Calculated properties

MVS predicts that Ag2MgGeS2Se2 (Fmm2) has a calculated E$_{g}$ (direct) of 1.428 eV.
HSE06 hybrid DFT predicts that monoclinic MgB$_{2}$SeS$_{3}$ (No. 8) has a calculated E$_{g}$ (direct) of 3.143 eV.
rev-vdW-DF2 gives YWN3 (R3c) a calculated E$_{g}$ (direct) of 1.594 eV.
HSE06 hybrid DFT gives tetragonal Na$_{2}$RbSbO$_{4}$ (No. 121) ((001) plane strained biaxially by +3%, remaining dimensions unchanged) a calculated E$_{g}$ (direct) of 4.341 eV.
DFT-LDA gives tetragonal InAgAt$_{4}$ (No. 82) (+1.6% biaxial strain parallel to (001)) a calculated E$_{g}$ (direct) of 1.162 eV.
AM05 gives BSi2P (I-42d) a calculated E$_{g}$ (direct) of 0.245 eV.
When unstrained Ga2S3 (Cc) is measured, the band gap is 2.8 eV. GGA-PBEsol gives α′-gallium sesquisulfide (No. 9) (uniaxially strained by -0.5% along [010]) a calculated E$_{g}$ (direct) of 1.758 eV.
HSE06 hybrid DFT predicts that cubic MoMgSrBaO$_{6}$ (No. 216) (at 5 gigapascals) has a calculated E$_{g}$ (direct) of 3.548 eV.
evGW@r2SCAN gives trigonal Mg$_{4}$Hg$_{2}$SeTe$_{5}$ (No. 156) (uniaxial strain ∥ [11$\bar{2}$0]: +1.6%, transverse dimensions constant) a calculated E$_{g}$ (direct) of 0.810 eV.
HSE06+D3 gives Li2TeIBr5 (Cm) (-1% uniaxial strain along [100]) a calculated E$_{g}$ (direct) of 2.847 eV, an E$_{strained}$ − E$_{unstrained}$ of 0.305 meV atom⁻¹ and a longitudinal stress in uniaxial tension (+) or compression (−) of -0.320 GPa.
sX-LDA gives monoclinic Ca$_{3}$AlGa$_{2}$Si$_{2}$NbO$_{14}$ (No. 5) (uniaxially strained by -0.5% along [100]) a calculated E$_{g}$ (direct) of 5.361 eV.
mBEEF gives orthorhombic CdSiPAs (No. 24) (same cell size and shape as MgSiPAs) a calculated E$_{g}$ (direct) of 1.610 eV.
mBEEF gives triclinic KB$_{3}$S$_{5}$ (No. 1) a calculated E$_{g}$ (direct) of 3.159 eV.
HSE06 hybrid DFT predicts that cubic AlCoMnTa (No. 216) (at 3 gigapascals) has a calculated E$_{g}$ (direct) of 1.557 eV.
evGW0@r2SCAN predicts that monoclinic InZnAgSe$_{3}$ (No. 8) has a calculated E$_{g}$ (direct) of 0.804 eV.
HSE06 hybrid DFT gives KTaAs2 (I-42d) (+1.6% biaxial strain in the (001) plane, other dimensions held) a calculated E$_{g}$ (direct) of 1.050 eV, an E$_{strained}$ − E$_{unstrained}$ of 3.090 meV atom⁻¹ and an average in-plane normal stress (+ tensile, − compressive) of 0.861 GPa.
HSE06 hybrid DFT gives orthorhombic Al$_{3}$GaSb$_{3}$As (No. 25) a calculated E$_{g}$ (direct) of 1.232 eV.
r2SCAN meta-GGA predicts that monoclinic Tl$_{2}$HSeBr (No. 11) (+2.4% biaxial strain parallel to (001)) has a calculated E$_{g}$ (direct) of 1.925 eV.
HISS gives tetragonal GaTlLi$_{2}$S$_{4}$ (No. 82) a calculated E$_{g}$ (direct) of 3.260 eV.
B3LYP gives In3GaAlN5 (R3m, #160) (+3% biaxial strain in the (10-10) plane) a calculated E$_{g}$ (direct) of 1.217 eV, an E$_{strained}$ − E$_{unstrained}$ of 22.12 meV atom⁻¹ and an average in-plane normal stress (+ tensile, − compressive) of 8.177 GPa.
HSE06 hybrid DFT gives orthorhombic Zn$_{2}$Cd$_{2}$S$_{3}$Se (No. 35) (uniaxially strained by +1.2% along [010]) a calculated E$_{g}$ (direct) of 2.247 eV.
HSE06 hybrid DFT predicts that PbSnSSe (R-3m) has a calculated E$_{g}$ (direct) of 0.222 eV.
HSE06 hybrid DFT gives tetragonal LaOF (lanthanum oxyfluoride) (No. 129) a calculated E$_{g}$ (direct) of 3.798 eV.
MN15 predicts that monoclinic Ga$_{2}$Cu$_{2}$Te$_{3}$S (No. 5) has a calculated E$_{g}$ (direct) of 2.900 eV.
HSE06 hybrid DFT predicts that rhombohedral HgMgLi$_{2}$F$_{6}$ (No. 146) (uniaxially strained by +1% along [0001]) has a calculated E$_{g}$ (direct) of 5.090 eV.
HSE06 hybrid DFT predicts that tetragonal Zn$_{2}$SnO$_{4}$ (zinc orthostannate) (No. 121) has a calculated E$_{g}$ (direct) of 2.764 eV.
DD-RSH-CAM predicts that tetragonal K2RbOBr (P4/mmm) has a calculated E$_{g}$ (direct) of 3.462 eV.
HSEsol predicts that SnSiGe2 (Pmm2) has a calculated E$_{g}$ (direct) of 0.553 eV.
GGA-PBEsol predicts that hexagonal AlSr$_{3}$PO$_{3}$ (No. 194) has a calculated E$_{g}$ (direct) of 0.794 eV.
HSE06 hybrid DFT predicts that Al4TiO8 (C2/m) has a calculated E$_{g}$ (direct) of 4.194 eV.
HSE06 hybrid DFT gives cubic Ca$_{3}$PBr$_{3}$ (No. 221) a calculated E$_{g}$ (direct) of 2.575 eV.
HSE06 hybrid DFT gives trigonal PbCs$_{2}$F$_{6}$ (No. 164) (at 4.5 gigapascals) a calculated E$_{g}$ (direct) of 5.947 eV.